| Compound | Symmetry | Case | Functional | Calculated max. energy gap near EF [eV] | Calculated gap between the highest occupied and lowest unoccupied levels [eV] |
|---|---|---|---|---|---|
| orthorhombic In7GaP4As4 | Pmm2 | S_As (next to 4 In), 1 of 8 replaced | DFT-HSE06 | 0.801 | 0.000 |
| monoclinic In5P2As2Sb | Cm | Sb_In⁰ (next to 3 P and 1 Sb), supercell of 30 atoms | OFR2 | 0.266 | 0.266 |